We ran r2SCAN+rVV10 on SrTe3O8 (100) (P42/m) (remark: may be polar) and found that its γ_surf is 1.00 J m⁻². We ran DFT-r2SCAN on Y2Os3Si (P63/mmc) and found that its K_0 is 187 GPa. We ran DFT-HSE06 on Sm2GeO5 (P21/c) (remark: 4f levels left out) and found that its calculated band-gap energy is 5.66 eV. When AlSbO4 (I41md) is calculated with DFT-HSE06, the magnetization M is 0.00 μB per atom. We ran DFT-r2SCAN on Co3Sn2Ge (P6/mmm) and found that its shear elastic modulus is 62 GPa and its Young's modulus is 158 GPa. When ZnGa2SiSb4 (I-4) is calculated with r2SCAN+rVV10, the shear elastic modulus is 35 GPa and the Young's modulus is 87 GPa. When MgCdTe2 (P-4m2) is calculated with HSEsol (remark: without LO-TO splitting), the maximum zone-center phonon frequency (no LO-TO splitting) is 260 cm-1. We ran r2SCAN+rVV10 on CuPt-ordered InGaAs2 (R3m) and found that its shear elastic modulus is 36 GPa and its Young's modulus is 90 GPa. We ran isotropic Eliashberg theory in r2SCAN on Zr2Nb2Zn (I4/mmm) (spin-orbit: if heavy) and found that its isotropic Eliashberg T_c (r2SCAN, SOC-corrected where applicable) is 9.5 K. When La2Lu6Ga (I4/mmm) is calculated with DFT-r2SCAN, the K_0 is 43 GPa. We ran DFT-r2SCAN on ErLuTe2 (R-3m) and found that its ΔH_f is -1.32 eV atom⁻¹. We ran DFT-r2SCAN on La6Ni6P16S (I-43m) and found that its K_0 is 107 GPa. When BaLaMgTaO6 (P21) (temperature: 600) is calculated with Boltzmann equation in PET-MAD, on a structure that the potential relaxed and DFT didn't, the mean relative phonon linewidth at 600 K (BTE, machine-learning potential) is 8.24 %. We ran DFT-r2SCAN on Mn6Al9Si (P4/mmm) and found that its magnetization M is 0.69 μB per atom. We ran r2SCAN+rVV10 on La7Po8 (100) (Fm-3m) and found that its γ_surf is 0.52 J m⁻². We ran vdW-DF3-opt2 on Ba3Al2Ge3 (P-62m) and found that its ΔH_f is -0.53 eV atom⁻¹.